{"compound": "BaCaVO(PO4)2", "space_group": "P21/c", "method": "r2SCAN+U", "remark": "the magnetic order is undecided", "largest atom-resolved magnetic moment [μB]": 0.72, "magnetization [T]": 0.06, "min(E_non-FM) − EFM [meV per magnetic atom]": 0.0}
{"compound": "nickel iron sulfide NiFeS₄", "space_group": "P2₁/c, monoclinic", "method": "r2SCAN", "largest atom-resolved magnetic moment [μB]": 1.23, "magnetization [T]": 0.00, "min(E_non-FM) − EFM [meV per magnetic atom]": -60}
{"compound": "yttrium aluminum oxide Y₁₂Al₃O₅", "space_group": "Ia-3d, cubic", "method": "r2SCAN", "remark": "the magnetic order is undecided", "largest atom-resolved magnetic moment [μB]": 0.04, "magnetization [T]": 0.06, "magnitude of the spin polarization at the Fermi level [%]": 26}
{"compound": "intermetallic CaPd₇", "space_group": "Fm-3m, cubic", "method": "MS2", "remark": "the magnetic order is undecided", "largest atom-resolved magnetic moment [μB]": 0.20, "magnetization [T]": 0.12, "magnitude of the spin polarization at the Fermi level [%]": 41, "min(E_non-FM) − EFM [meV per magnetic atom]": 1}
{"compound": "VB₂O₄", "space_group": "Pbcn, orthorhombic", "method": "r2SCAN+U", "largest atom-resolved magnetic moment [μB]": 2.27, "magnetization [T]": 0.00, "min(E_non-FM) − EFM [meV per magnetic atom]": -7}
{"compound": "Fe7Ga", "space_group": "I4/mmm", "method": "r2SCAN", "largest atom-resolved magnetic moment [μB]": 2.71, "magnetization [T]": 2.19, "magnitude of the spin polarization at the Fermi level [%]": 35, "min(E_non-FM) − EFM [meV per magnetic atom]": 81}
{"compound": "iron aluminum germanide Fe₄AlGe", "space_group": "C2/m, monoclinic", "method": "r2SCAN", "largest atom-resolved magnetic moment [μB]": 2.62, "magnetization [T]": 1.57, "magnitude of the spin polarization at the Fermi level [%]": 30, "min(E_non-FM) − EFM [meV per magnetic atom]": 88}
{"compound": "intermetallic ThFeAl", "space_group": "Imma, orthorhombic", "method": "r2SCAN", "largest atom-resolved magnetic moment [μB]": 2.67, "magnetization [T]": 0.00, "magnitude of the spin polarization at the Fermi level [%]": 0.00, "min(E_non-FM) − EFM [meV per magnetic atom]": -29}
{"compound": "CaIrO₃ (calcium iridate)", "space_group": "Pnma, orthorhombic", "method": "r2SCAN", "largest atom-resolved magnetic moment [μB]": 0.46, "magnitude of the spin polarization at the Fermi level [%]": 82}
{"compound": "titanium vanadium oxide TiV₂O₄", "space_group": "Fd-3m, cubic", "method": "r2SCAN+U", "largest atom-resolved magnetic moment [μB]": 2.13, "magnetization [T]": 0.00, "min(E_non-FM) − EFM [meV per magnetic atom]": -210}
{"compound": "cesium vanadium iodide CsVI₃", "space_group": "P6₃/mmc, hexagonal", "measured": "ordered moment = 1.64 μB (CsNiCl3 type, for V, neutron diffraction)", "method": "r2SCAN+rVV10", "largest atom-resolved magnetic moment [μB]": 2.61, "magnetization [T]": 0.00, "min(E_non-FM) − EFM [meV per magnetic atom]": -80}
{"compound": "CaCrO(PO4)", "space_group": "C2/c", "method": "r2SCAN+U", "largest atom-resolved magnetic moment [μB]": 2.26, "magnetization [T]": 0.00, "min(E_non-FM) − EFM [meV per magnetic atom]": -34}
{"compound": "rubidium vanadium oxide RbV₄O₈", "space_group": "C2/m, monoclinic", "method": "r2SCAN+U", "largest atom-resolved magnetic moment [μB]": 1.40, "magnetization [T]": 0.39, "min(E_non-FM) − EFM [meV per magnetic atom]": 4}
{"compound": "α-Ga₅Fe₆", "method": "r2SCAN", "largest atom-resolved magnetic moment [μB]": 2.74, "magnetization [T]": 1.20, "magnitude of the spin polarization at the Fermi level [%]": 42, "min(E_non-FM) − EFM [meV per magnetic atom]": 83}
{"compound": "Cr₂YSi₂C", "space_group": "P4/mmm, tetragonal", "method": "r2SCAN", "largest atom-resolved magnetic moment [μB]": 1.35, "magnetization [T]": 0.00, "magnitude of the spin polarization at the Fermi level [%]": 0.00, "min(E_non-FM) − EFM [meV per magnetic atom]": -18}
{"compound": "MnCo", "space_group": "P4/mmm", "method": "revTPSS", "largest atom-resolved magnetic moment [μB]": 2.45, "magnetization [T]": 0.00, "magnitude of the spin polarization at the Fermi level [%]": 0.00, "min(E_non-FM) − EFM [meV per magnetic atom]": -291}
{"compound": "ScCr(BO3)2", "space_group": "R-3", "method": "HSE06", "remark": "the magnetic order is undecided", "largest atom-resolved magnetic moment [μB]": 2.50, "magnetization [T]": 0.38, "min(E_non-FM) − EFM [meV per magnetic atom]": 0.0}
{"compound": "Zr2CoSi2", "space_group": "C2/m", "method": "r2SCAN", "largest atom-resolved magnetic moment [μB]": 0.92, "magnetization [T]": 0.00, "magnitude of the spin polarization at the Fermi level [%]": 0.00, "min(E_non-FM) − EFM [meV per magnetic atom]": -11}
{"compound": "vanadium oxide V₈O₁₅", "space_group": "P-1, triclinic", "method": "r2SCAN+U", "largest atom-resolved magnetic moment [μB]": 1.35, "magnetization [T]": 0.50, "magnitude of the spin polarization at the Fermi level [%]": 100, "min(E_non-FM) − EFM [meV per magnetic atom]": 7}
{"compound": "BaCuTe2O7", "space_group": "Ama2", "method": "r2SCAN", "largest atom-resolved magnetic moment [μB]": 0.67, "magnetization [T]": 0.00, "min(E_non-FM) − EFM [meV per magnetic atom]": -19}
{"compound": "zirconium iron germanide ZrFe₃Ge₂", "space_group": "P6₃/mmc, hexagonal", "method": "r2SCAN", "largest atom-resolved magnetic moment [μB]": 2.82, "magnetization [T]": 0.00, "magnitude of the spin polarization at the Fermi level [%]": 0.00, "min(E_non-FM) − EFM [meV per magnetic atom]": -51}
{"compound": "intermetallic Fe₄Co", "space_group": "Cmmm, orthorhombic", "method": "r2SCAN", "largest atom-resolved magnetic moment [μB]": 2.87, "magnetization [T]": 2.50, "magnitude of the spin polarization at the Fermi level [%]": 41, "min(E_non-FM) − EFM [meV per magnetic atom]": 76}
{"compound": "CaCu5-type lanthanum pentanickel", "method": "r2SCAN", "largest atom-resolved magnetic moment [μB]": 0.49, "magnetization [T]": 0.25, "magnitude of the spin polarization at the Fermi level [%]": 56, "min(E_non-FM) − EFM [meV per magnetic atom]": 25}
{"compound": "intermetallic Rh₂CrSn", "space_group": "I4/mmm, tetragonal", "method": "OFR2", "largest atom-resolved magnetic moment [μB]": 2.75, "magnetization [T]": 0.00, "magnitude of the spin polarization at the Fermi level [%]": 0.00, "min(E_non-FM) − EFM [meV per magnetic atom]": -150}